Relaxed structures from a DFT study of these cases:
- a regular Si-Si bond with added S near the interface of SiO2 on Si(001)
- a regular Si-Si bond near the interface of SiO2 on Si(001)

They can include metastable forms and reference structures, such as a clean host or a free molecule. Learned potentials proposed many of the starting structures, and made any amorphous part.

A periodic cell (H6O86Si166), relaxed in r2SCAN:
258
Lattice="12.1738 0 0 0 12.1738 0 -0.3008 0.1299 29.8115" pbc="T T T"
Si 9.478 11.328 0.135
O 3.833 1.412 0.167
Si 5.797 7.699 0.218
Si 2.429 8.999 0.368
Si 2.292 0.932 0.524
O 10.481 10.104 0.457
Si 4.266 5.459 0.581
Si 5.307 1.951 0.659
Si 11.992 3.934 0.667
Si 11.77 7.668 0.66
Si 7.21 10.696 0.685
Si 9.624 3.317 0.789
O 10.075 0.348 1.038
Si 8.609 5.298 1.518
Si 3.529 7.4 1.746
Si 2.362 11.017 1.669
Si 7.297 8.637 1.841
Si 6.159 0.177 1.931
Si 1.188 2.484 1.91
Si 10.951 9.453 1.912
Si 4.874 3.777 2.026
Si 0.05 5.873 1.971
Si 9.747 1.475 2.189
Si 6.809 4.547 3.083
Si 0.552 10.464 3.143
Si 4.214 11.628 3.12
Si 10.272 5.635 3.221
Si 5.394 8.105 3.167
Si 2.979 3.194 3.291
Si 1.834 6.701 3.263
Si 9.084 9.155 3.306
Si 7.874 0.796 3.393
Si 11.649 1.876 3.427
Si 3.595 1.285 4.533
Si 6.074 6.265 4.528
Si 1.168 8.608 4.527
Si 7.299 2.704 4.593
Si 10.904 3.785 4.611
Si 4.786 9.872 4.579
Si 8.484 11.046 4.625
Si 2.434 4.973 4.7
Si 9.71 7.384 4.686
Si -0.004 12.18 4.683
Si 5.434 1.972 5.89
Si 2.98 9.218 5.939
Si 1.825 0.674 5.984
Si 9.107 3.17 6.003
Si 0.555 4.388 5.987
Si 4.295 5.592 5.967
Si 7.856 6.801 5.992
Si 11.559 8.019 5.98
Si 6.64 10.439 5.957
Si 10.303 11.626 6.007
Si 6.048 0.13 7.282
Si 9.699 1.312 7.334
Si 1.17 2.527 7.314
Si 4.839 3.746 7.323
Si 3.635 7.408 7.324
Si 2.402 11.029 7.345
Si 8.474 4.976 7.366
Si -0.025 6.197 7.359
Si 7.255 8.624 7.353
Si 10.916 9.815 7.372
Si 7.864 0.707 8.682
Si 11.525 1.924 8.693
Si 3.002 3.144 8.676
Si 6.65 4.333 8.718
Si 10.313 5.581 8.711
Si 1.814 6.78 8.7
Si 5.444 8 8.723
Si 9.083 9.204 8.732
Si 0.57 10.448 8.716
Si 4.232 11.662 8.677
Si 3.598 1.311 10.043
Si 1.17 8.6 10.05
Si -0.046 0.112 10.07
Si 7.269 2.516 10.079
Si 10.932 3.748 10.072
Si 2.419 4.951 10.07
Si 6.03 6.15 10.096
Si 9.676 7.36 10.098
Si 4.835 9.841 10.057
Si 8.469 11.061 10.057
Si 1.78 0.714 11.437
Si 5.423 1.9 11.414
Si 9.099 3.15 11.437
Si 0.609 4.326 11.433
Si 11.522 7.971 11.418
Si 2.997 9.196 11.394
Si 6.647 10.456 11.427
Si 10.293 11.683 11.421
Si 4.212 5.542 11.487
Si 7.856 6.726 11.478
Si 10.866 9.813 12.725
Si 2.367 11.009 12.728
Si 6.023 0.103 12.806
Si 9.709 1.347 12.804
Si 4.837 3.683 12.831
Si 0 6.144 12.779
Si 3.568 7.396 12.816
Si 7.219 8.599 12.75
Si 1.218 2.53 12.86
Si 8.481 4.906 12.895
Si 5.409 8.017 14.135
Si 9.023 9.243 14.081
Si 0.534 10.36 14.05
Si 4.165 11.592 14.112
Si 7.857 0.793 14.152
Si 11.531 1.952 14.194
Si 10.394 5.546 14.167
Si 1.77 6.735 14.222
Si 3.073 3.052 14.271
Si 6.616 4.256 14.263
Si 9.744 7.443 15.398
Si 8.393 11.097 15.415
Si -0.074 12.183 15.378
Si 6.004 6.196 15.462
Si 1.079 8.581 15.533
Si 4.798 9.811 15.529
Si 3.602 1.133 15.619
Si 10.962 3.755 15.644
Si 2.518 4.928 15.595
Si 7.184 2.431 15.762
Si 7.97 6.631 16.62
Si 10.31 11.471 16.689
Si 1.78 0.118 16.793
Si 2.859 9.371 16.81
Si 6.466 10.945 16.764
Si 8.93 3.604 16.91
Si 11.272 8.491 16.858
Si 5.553 1.057 16.989
Si 0.717 4.35 16.965
Si 4.334 5.6 16.989
O 8.349 5.123 17.134
O 10.771 9.993 17.23
O 2.355 10.845 17.312
H 4.824 4.366 17.677
O 0.451 5.782 17.695
H 10.073 0.19 17.856
O 7.859 7.671 17.87
O 1.213 0.748 18.189
O 1.082 3.338 18.2
O 3.086 8.434 18.152
O 6.897 10.185 18.172
O 11.352 7.87 18.366
O 9.273 3.176 18.458
Si 4.154 7.299 18.65
Si 7.031 8.692 18.798
Si 11.746 6.407 18.897
O 5.544 8.089 18.953
Si 1.564 2.056 19.056
O 10.42 5.521 19.108
Si 4.607 1.281 19.198
O 3.176 2.086 19.256
Si 9.695 4.19 19.663
O 4.389 11.939 19.814
O 3.751 6.663 20.101
O 5.597 2.112 20.178
O 0.456 6.517 20.228
O 7.83 8.785 20.195
O 0.756 1.956 20.46
O 8.418 4.66 20.508
H 2.215 10.842 20.537
O 10.762 3.421 20.569
O 6.062 5.684 20.869
O 7.942 1.356 21.037
O 10.552 0.843 21.099
O 8.781 11.055 21.148
Si 3.497 11.332 21.052
Si 11.507 2.157 21.209
Si 4.675 6.339 21.404
Si 6.521 1.965 21.495
Si 8.128 9.63 21.537
Si 9.089 0.382 21.63
Si 7.256 4.878 21.59
H 2.151 8.529 21.585
Si 0.584 6.921 21.78
O 4.193 10.11 21.864
O 3.254 0.37 22.101
O 6.737 3.437 22.125
O 1.937 7.749 22.102
O 5.061 7.683 22.211
O 11.449 7.772 22.192
O 6.728 9.808 22.311
O 3.964 5.237 22.351
O 9.146 8.883 22.524
O 5.785 1.018 22.599
O 0.653 5.548 22.635
Si 5.274 9.212 22.669
O 11.713 2.508 22.779
O 7.73 5.736 22.886
Si 4.248 1.114 23.136
O 3.84 2.667 23.115
O 8.977 0.507 23.24
O 9.867 4.372 23.298
Si 10.361 8.183 23.301
Si 3.827 4.2 23.581
Si 10.936 3.34 23.935
Si 8.941 5.535 23.941
O 9.8 6.886 24.086
Si 0.992 5.197 24.174
O 2.402 4.446 24.296
O 5.145 9.299 24.292
O 11.025 9.143 24.423
O 11.176 12.203 24.513
O 4.111 0.385 24.578
Si 9.747 0.767 24.626
O 4.992 4.411 24.696
O -0.143 4.194 24.769
O 10.072 2.337 24.869
O 1.045 6.59 24.978
O 1.568 11.825 24.967
O 4.827 6.927 25.231
O 8.45 5.12 25.414
Si 5.486 8.362 25.576
Si 0.11 11.997 25.657
Si 2.992 12.169 25.678
O 8.872 0.167 25.833
Si 4.935 5.471 25.921
O 7.085 8.279 25.902
Si 11.073 9.243 26.046
Si 1.117 7.274 26.437
O 2.282 8.399 26.439
O 11.814 10.644 26.447
O 0.219 1.179 26.576
O 9.563 9.094 26.59
O 3.333 10.891 26.588
O 2.819 1.269 26.669
O 11.892 8.019 26.708
Si 7.751 4.932 26.849
O 3.673 5.093 26.842
O 6.26 5.545 26.829
O 4.798 8.867 26.959
Si 8.026 8.964 27.045
O 7.511 3.362 27.119
Si 3.289 9.407 27.205
O 7.49 10.493 27.184
Si 8.256 11.924 27.258
Si 1.482 1.805 27.418
O 1.651 3.426 27.509
O 1.358 6.09 27.521
O 7.235 0.88 27.792
Si 2.386 4.857 27.778
O 8.65 5.628 28.017
Si 7.313 2.385 28.383
O 7.958 8.083 28.442
O 9.421 11.798 28.372
O 2.895 9.447 28.767
O 1.263 1.14 28.877
H -0.056 4.344 29.088
O 5.919 2.59 29.196
Si 8.769 6.803 29.163
O 8.599 2.674 29.319
O 2.903 4.967 29.311
H 6.105 10.621 29.262
O 10.306 7.325 29.376
O 5.378 6.192 29.709
O 0.641 8.503 29.782
